DFT results

Al4Sb3N (P-43m, no. 215) by MS2 (remark: doubtful: it includes the strain energy of another functional's geometry) -> energy of formation -0.19 eV per atom
CrFeTe2 (Imm2, no. 44) by DFT-LDA (remark: doubtful: it includes the strain energy of another functional's geometry) -> energy of formation 0.21 eV per atom
TaV2C3 (Immm, no. 71) by GGA-PBEsol (remark: doubtful: it includes the strain energy of another functional's geometry) -> energy of formation -0.50 eV per atom
Y2Bi3SbO8Br2 (I4mm, no. 107) by MACE-MPA-0+D3(BJ) (machine-learned potential) -> energy of formation -2.27 eV per atom
HfZrSn2O8 (P-1, no. 2) by GGA-PBE -> energy of formation -2.43 eV per atom
GaSc2AlN4 (Pm, no. 6) by optB88-vdW (remark: doubtful: it includes the strain energy of another functional's geometry) -> energy of formation -1.47 eV per atom
ScVSi4 (F222) by GGA-PBE -> energy of formation -0.37 eV per atom
MnNi2Pd3Ge3 (Amm2, no. 38) by GGA-PBEsol -> energy of formation -0.34 eV per atom
Ba2SrHfTi2O9 (Cmmm, no. 65) by LAK (remark: doubtful: it includes the strain energy of another functional's geometry) -> energy of formation -3.55 eV per atom
CsSi (Cmcm, no. 63) by GGA-PBEsol -> energy of formation 0.05 eV per atom
BaAgAs (P63/mmc, no. 194) by DFT-LDA -> energy of formation -0.83 eV per atom
zinc-blende SnGe by GGA-PBEsol -> energy of formation 0.03 eV per atom
Ti2CN (P4/mmm) by GGA-PBEsol -> energy of formation -1.47 eV per atom
ScYN2 (C2, no. 5) by GGA-PBEsol (remark: doubtful: it includes the strain energy of another functional's geometry) -> energy of formation -1.92 eV per atom
Ge2Ga2Te5 (P-3m1, no. 164) by r²SCAN (remark: doubtful: it includes the strain energy of another functional's geometry) -> energy of formation -0.10 eV per atom
In3P2As (I4/mmm) by DFT-LDA (remark: doubtful: it includes the strain energy of another functional's geometry) -> energy of formation -0.04 eV per atom
Li4AgCuBi2 (R3m, no. 160) by vdW-DF-cx -> energy of formation -0.29 eV per atom
Mg3CuCl8 (P2/m, no. 10), ultrathin sheet, number of layers: 1 by PET-OMat-S (machine-learned potential) (remark: doubtful: it includes the strain energy of another functional's geometry) -> energy of formation -1.68 eV per atom
HfTiGe2O8 (P-1, no. 2) by SCAN -> energy of formation -2.69 eV per atom
Cs2Ge2I3Br3 (Cm, no. 8) by PET-OMat-S+D3(BJ) (machine-learned potential) -> energy of formation -1.25 eV per atom
Ga3Sc2AlP5N (P31m) by r2SCAN+rVV10 (remark: doubtful: it includes the strain energy of another functional's geometry) -> energy of formation -0.61 eV per atom
Li2MgMn3O8 (R-3m, no. 166) by r²SCAN (remark: doubtful: it includes the strain energy of another functional's geometry) -> energy of formation -2.29 eV per atom
Ge4S2SeTe (Pm, no. 6) by r²SCAN (remark: doubtful: it includes the strain energy of another functional's geometry) -> energy of formation -0.16 eV per atom
HfNbS4 (P-3m1) by PBE+D3(BJ) -> energy of formation -1.38 eV per atom